DFT results

We ran AM05 on AgAlF6 in R-3, #148 (-2% uniaxial strain parallel to [0001]) and found that its V/N is 12 Å^3/atom. We ran GFN1-xTB (tight binding) on Al3Ga2P5 in R3m, #160 (+3.6% uniaxial strain parallel to [11-20]) and found that its E_strained − E_unstrained is 8.314 meV/atom and its uniaxial stress σ (positive in tension) is 3.317 GPa.